Crystal; Functional; Remark; Thermochemical threshold E_th(0 K) [eV]
gas-phase S(OH)⁺ production via e⁻ + S(OH)₂ → S(OH)⁺ + OH + 2e⁻; B2GP-PLYP-D3(BJ)//ωB97X-D3(BJ); not checked against measurements; 12.39
dissociative (e,2e) ionization of gas-phase Co(C₂H₄)₂ to C₂H₄⁺ and neutral Co(C₂H₄); r²SCAN-D4//ωB97X-D3(BJ); "not checked against measurements; a ground state's spin is unsure"; 12.25
electron-attachment-induced cleavage of vapor-phase CrBr₄ into neutral CrBr₃ and the atomic bromine anion; B2GP-PLYP-D3(BJ)//ωB97X-D3(BJ); "not checked against measurements; spin-contaminated"; -0.89
gas-phase DI channel e⁻ + MoOBr₂ → 2e⁻ + MoOBr⁺ + Br; ωB97M-V//ωB97X-D3(BJ); not checked against measurements; 11.89
gas-phase dissociative electron attachment e⁻ + Pd(allyl)F → Pd(allyl) + F⁻; CCSD(T)//ωB97X-D3(BJ); not checked against measurements; 1.29
electron-attachment-induced cleavage of vapor-phase CFI₃ into neutral CFI₂ and the atomic iodine anion; B2GP-PLYP-D3(BJ)//ωB97X-D3(BJ); not checked against measurements; -1.08
gas-phase dissociative ionization e⁻ + InF3(OMe2) → InF3 + Me2O⁺ + 2 e⁻; B2GP-PLYP-D3(BJ)//ωB97X-D3(BJ); not checked against measurements; 11.07
gas-phase dissociative electron attachment e⁻ + GaCl2(SMe) → GaCl(SMe)⁻ + Cl; CCSD(T)//ωB97X-D3(BJ); not checked against measurements; 1.63